Calculated properties

Compound & Method & Remark & Result \\
\hline
chemisorbed oxygen on Hf(0001) & r2SCAN (VASP) & - & O adsorption energy at 1/4 ML -6.52 eV; O adsorption energy from 1/4 to 1/2 ML -6.38 eV; O adsorption energy from 1/2 to 1 ML -5.78 eV; change in work function at 1/4 ML -0.18 eV; upright O vibration at 1/4 ML 444 cm⁻¹ \\
O/Ir(1 ML)/Os/Ru(0001) (ε = -3.5%) & the mean of r2SCAN and BEEF-vdW & - & O adsorption energy at 1/4 ML -1.28 eV; O adsorption energy from 1/4 to 1/2 ML -0.906 eV; change in work function at 1/4 ML 0.52 eV; upright O vibration at 1/4 ML 522 cm⁻¹; energy of swapping the top two layers under oxygen -0.22 eV/atom \\
oxygen adlayer on a Cu(111) slab strained by -2% & the mean of r2SCAN and BEEF-vdW & - & O adsorption energy at 1/4 ML -1.42 eV; O adsorption energy from 1/4 to 1/2 ML -0.048 eV; O adsorption energy from 1/2 to 1 ML 1.37 eV; change in work function at 1/4 ML 1 eV; upright O vibration at 1/4 ML 482 cm⁻¹; energy of swapping the top two layers under oxygen 0.00 eV/atom \\
oxygen on Al(111) at -4.8% strain & PET-MAD (a learned potential) & - & O adsorption energy at 1/4 ML -5.34 eV; O adsorption energy from 1/4 to 1/2 ML -5.33 eV; O adsorption energy from 1/2 to 1 ML -5.52 eV; upright O vibration at 1/4 ML 446 cm⁻¹ \\
chemisorbed oxygen on Be(0001) & the mean of r2SCAN and BEEF-vdW & the structure didn't stay intact & O adsorption energy at 1/4 ML -3.93 eV; O adsorption energy from 1/4 to 1/2 ML -3.74 eV; O adsorption energy from 1/2 to 1 ML -1.54 eV; change in work function at 1/4 ML 0.25 eV; upright O vibration at 1/4 ML 485 cm⁻¹; energy of swapping the top two layers under oxygen 0.00 eV/atom \\
oxygen adlayer on a Tc(0001) slab strained by +9% & PET-MAD (a learned potential) & - & O adsorption energy at 1/4 ML -4.86 eV; O adsorption energy from 1/4 to 1/2 ML -4.53 eV; O adsorption energy from 1/2 to 1 ML -4.05 eV; upright O vibration at 1/4 ML 449 cm⁻¹ \\
O/Pt(1 ML)/Ir/Ru(0001) (ε = +4%) & PET-MAD (a learned potential) & - & O adsorption energy at 1/4 ML -1.99 eV; O adsorption energy from 1/4 to 1/2 ML -1.38 eV; O adsorption energy from 1/2 to 1 ML -0.314 eV; upright O vibration at 1/4 ML 440 cm⁻¹ \\
atomic oxygen on a Pd monolayer on Ir/Pd(111) at a strain of -3% & r2SCAN (our DFT code, free layers: 2, k points: 12, layers: 4) & - & O adsorption energy at 1/4 ML -1.30 eV; O adsorption energy from 1/4 to 1/2 ML -0.481 eV; O adsorption energy from 1/2 to 1 ML 0.844 eV; change in work function at 1/4 ML 0.89 eV; upright O vibration at 1/4 ML 494 cm⁻¹ \\
oxygen adlayer on an Os(0001) slab strained by +6% & HSE06 (our DFT code) & - & O adsorption energy at 1/4 ML -2.99 eV; O adsorption energy from 1/4 to 1/2 ML -2.08 eV; O adsorption energy from 1/2 to 1 ML -1.85 eV; change in work function at 1/4 ML 0.15 eV \\
oxygen adlayer on a Ti(0001) slab strained by +0.8% & r2SCAN (VASP) & - & O adsorption energy at 1/4 ML -6.39 eV; O adsorption energy from 1/4 to 1/2 ML -6.11 eV; O adsorption energy from 1/2 to 1 ML -5.47 eV; change in work function at 1/4 ML -0.19 eV \\
oxygen on Zr(0001) & PET-MAD (a learned potential) & - & O adsorption energy at 1/4 ML -7.13 eV; O adsorption energy from 1/4 to 1/2 ML -6.78 eV; O adsorption energy from 1/2 to 1 ML -6.63 eV; upright O vibration at 1/4 ML 453 cm⁻¹ \\
O/Ag(1 ML)/Pt/Pd(111) (ε = -2%) & PET-MAD (a learned potential) & - & O adsorption energy at 1/4 ML -1.05 eV; O adsorption energy from 1/4 to 1/2 ML 0.108 eV; O adsorption energy from 1/2 to 1 ML 1.65 eV; upright O vibration at 1/4 ML 449 cm⁻¹ \\
oxygen on a monolayer of Nb on Al on Nb(110) & PET-MAD (a learned potential) & - & O adsorption energy at 1/4 ML -6.03 eV; O adsorption energy from 1/4 to 1/2 ML -5.68 eV; O adsorption energy from 1/2 to 1 ML -4.88 eV; upright O vibration at 1/4 ML 492 cm⁻¹ \\
oxygen on a monolayer of Pt on Re(0001) at +4% strain & BEEF-vdW (Quantum ESPRESSO, free layers: 2, layers: 4) & - & O adsorption energy at 1/4 ML -0.942 eV; O adsorption energy from 1/4 to 1/2 ML 0.00728 eV; O adsorption energy from 1/2 to 1 ML 0.672 eV; upright O vibration at 1/4 ML 452 cm⁻¹ \\
oxygen adlayer on a Rh(111) slab strained by -3.5% & the mean of r2SCAN and BEEF-vdW & - & O adsorption energy at 1/4 ML -1.87 eV; O adsorption energy from 1/4 to 1/2 ML -1.36 eV; O adsorption energy from 1/2 to 1 ML 0.0328 eV; change in work function at 1/4 ML 0.73 eV; upright O vibration at 1/4 ML 515 cm⁻¹; energy of swapping the top two layers under oxygen 0.00 eV/atom \\
O/Rh(1 ML)/Pt(111) & HSE06 (our DFT code) & - & O adsorption energy at 1/4 ML -2.55 eV; O adsorption energy from 1/4 to 1/2 ML -2.11 eV; O adsorption energy from 1/2 to 1 ML -1.74 eV; change in work function at 1/4 ML 0.24 eV \\
oxygen adlayer on a Co(0001) slab strained by -4.5% & the mean of r2SCAN and BEEF-vdW & - & O adsorption energy at 1/4 ML -2.33 eV; O adsorption energy from 1/4 to 1/2 ML -1.28 eV; O adsorption energy from 1/2 to 1 ML -0.174 eV; change in work function at 1/4 ML 0.90 eV; upright O vibration at 1/4 ML 537 cm⁻¹; energy of swapping the top two layers under oxygen 0.00 eV/atom \\
oxygen on a monolayer of Al on Pt(111) at +6% strain & PET-MAD (a learned potential) & - & O adsorption energy at 1/4 ML -5.50 eV; O adsorption energy from 1/4 to 1/2 ML -5.96 eV; O adsorption energy from 1/2 to 1 ML -6.68 eV; upright O vibration at 1/4 ML 468 cm⁻¹ \\
chemisorbed oxygen on V(110) & the mean of r2SCAN and BEEF-vdW & - & O adsorption energy at 1/4 ML -5.15 eV; O adsorption energy from 1/4 to 1/2 ML -4.55 eV; O adsorption energy from 1/2 to 1 ML -3.59 eV; change in work function at 1/4 ML -0.16 eV; upright O vibration at 1/4 ML 504 cm⁻¹; energy of swapping the top two layers under oxygen 0.00 eV/atom \\
oxygen on Sc(0001) at -2% strain & r2SCAN (VASP, free layers: 2, k points: 12, layers: 6) & - & O adsorption energy at 1/4 ML -6.64 eV; change in work function at 1/4 ML -0.10 eV; upright O vibration at 1/4 ML 314 cm⁻¹ \\
oxygen adlayer on an Ag(111) slab strained by +5% & r2SCAN (our DFT code, free layers: 2, k points: 12, layers: 4) & - & O adsorption energy at 1/4 ML -0.764 eV; change in work function at 1/4 ML 1 eV \\
oxygen adlayer on a W(110) slab strained by +1% & the mean of r2SCAN and BEEF-vdW & - & O adsorption energy at 1/4 ML -4.19 eV; O adsorption energy from 1/4 to 1/2 ML -4.13 eV; O adsorption energy from 1/2 to 1 ML -3.61 eV; change in work function at 1/4 ML -0.05 eV; upright O vibration at 1/4 ML 493 cm⁻¹; energy of swapping the top two layers under oxygen 0.00 eV/atom \\
oxygen on a monolayer of Ta on W on Mo(110) at +2% strain & r2SCAN (our DFT code, free layers: 2, k points: 12, layers: 5, spin orbit: False) & - & O adsorption energy at 1/4 ML -5.16 eV; change in work function at 1/4 ML -0.23 eV \\
oxygen on Nb(110) at +1% strain & the mean of r2SCAN and BEEF-vdW & - & O adsorption energy at 1/4 ML -4.86 eV; O adsorption energy from 1/4 to 1/2 ML -4.62 eV; change in work function at 1/4 ML -0.10 eV; upright O vibration at 1/4 ML 468 cm⁻¹; energy of swapping the top two layers under oxygen 0.00 eV/atom \\
oxygen on a monolayer of Ti on Pt on Ti(0001) at +5% strain & PET-MAD (a learned potential) & - & O adsorption energy at 1/4 ML -7.43 eV; O adsorption energy from 1/4 to 1/2 ML -7.22 eV; O adsorption energy from 1/2 to 1 ML -6.59 eV; upright O vibration at 1/4 ML 436 cm⁻¹ \\
O/Rh(1 ML)/Ir(111) & the mean of r2SCAN and BEEF-vdW & - & O adsorption energy at 1/4 ML -1.97 eV; O adsorption energy from 1/4 to 1/2 ML -1.59 eV; O adsorption energy from 1/2 to 1 ML -0.814 eV; change in work function at 1/4 ML 0.56 eV; upright O vibration at 1/4 ML 462 cm⁻¹; energy of swapping the top two layers under oxygen 0.17 eV/atom \\
oxygen on a monolayer of Mo on Ir on Pt(111) & PET-MAD (a learned potential) & - & O adsorption energy at 1/4 ML -5.61 eV; O adsorption energy from 1/4 to 1/2 ML -5.36 eV; O adsorption energy from 1/2 to 1 ML -4.81 eV; upright O vibration at 1/4 ML 516 cm⁻¹ \\
O adsorbed on monolayer Re on Ir(111) under -3.5% strain & r2SCAN (our DFT code) & - & O adsorption energy at 1/4 ML -3.23 eV; O adsorption energy from 1/4 to 1/2 ML -3.15 eV; O adsorption energy from 1/2 to 1 ML -2.86 eV; upright O vibration at 1/4 ML 568 cm⁻¹ \\
O/Re(1 ML)/Ir/Pd(111) (ε = -4%) & PET-MAD (a learned potential) & - & O adsorption energy at 1/4 ML -3.83 eV; O adsorption energy from 1/4 to 1/2 ML -3.90 eV; O adsorption energy from 1/2 to 1 ML -3.59 eV; upright O vibration at 1/4 ML 544 cm⁻¹ \\
oxygen on a monolayer of Mo on Ru on W(110) & PET-MAD (a learned potential) & - & O adsorption energy at 1/4 ML -6.00 eV; O adsorption energy from 1/4 to 1/2 ML -5.04 eV; O adsorption energy from 1/2 to 1 ML -4.42 eV; upright O vibration at 1/4 ML 481 cm⁻¹ \\
atomic oxygen on an Al monolayer on Pd/Al(111) at a strain of +2% & r2SCAN (VASP) & - & O adsorption energy at 1/4 ML -4.79 eV; O adsorption energy from 1/4 to 1/2 ML -5.00 eV; O adsorption energy from 1/2 to 1 ML -5.79 eV; change in work function at 1/4 ML 0.11 eV; upright O vibration at 1/4 ML 437 cm⁻¹ \\
chemisorbed oxygen on Ir(111) & r2SCAN (VASP, four layers) & - & O adsorption energy at 1/4 ML -1.69 eV; O adsorption energy from 1/4 to 1/2 ML -1.41 eV; O adsorption energy from 1/2 to 1 ML -0.406 eV; change in work function at 1/4 ML 0.21 eV; upright O vibration at 1/4 ML 501 cm⁻¹ \\